First-principles data

Compound; Space group; Functional; Result
AsIrS4; C2/m, monoclinic; r2SCAN+rVV10; "root-mean-square displacement of sulfur atoms along a at 298 K 0.085 Å; rms vibrational amplitude of S in the b direction at 298 K 0.073 Å; u_rms,∥c(S, 298 K) 0.074 Å"
AsAuK2S4; P2_1/m, monoclinic; r2SCAN+rVV10; "root-mean-square displacement of arsenic atoms along a at 298 K 0.140 Å; rms vibrational amplitude of As in the b direction at 298 K 0.127 Å; u_rms,∥c(As, 298 K) 0.112 Å; root-mean-square displacement of sulfur atoms along a at 298 K 0.186 Å; rms vibrational amplitude of S in the b direction at 298 K 0.174 Å; u_rms,∥c(S, 298 K) 0.138 Å"